Calculated properties

compound	symmetry	theory	G [GPa]	modulus of elasticity [GPa]
Rb₂PdSe₂	Immm, #71	r²SCAN+rVV10	16	40